Calculated properties

Task: estimate the harmonic transition-state theory on rev-vdW-DF2 result for the surface reaction Mo(C2H4)Cl3_ads → MoCl3_ads + C2H4_ads over Mo(110) (remark: this method missed its lab check on barriers; further bonds break past the saddle).
Answer: decadic logarithm of the forward rate coefficient in s⁻¹ at 200 °C 6.6, decadic logarithm of the forward rate coefficient in s⁻¹ at 300 °C 7.7, decadic logarithm of the forward rate coefficient in s⁻¹ at 400 °C 8.5 and common logarithm of the rate constant of the back reaction in s⁻¹ per site, at 300 °C and unit coverages 12.0

Q: What does harmonic transition-state theory on RPBE//rev-vdW-DF2 give for the reaction Ru(tmm)(CO)3* → Ru(tmm)(CO)2* + CO* on Ru(0001) precovered with 5.0 O per nm² (1.59 nm² cell, tmm: trimethylenemethane) (remark: may be too fast, as any rise to the separated fragments isn't counted)?
A: The decadic logarithm of the forward rate coefficient in s⁻¹ at 200 °C is 12.7, the decadic logarithm of the forward rate coefficient in s⁻¹ at 300 °C is 12.8, the decadic logarithm of the forward rate coefficient in s⁻¹ at 400 °C is 12.8 and the log10 of the reactive uptake coefficient at 300 °C, excluding site blocking by the layer is -5.2.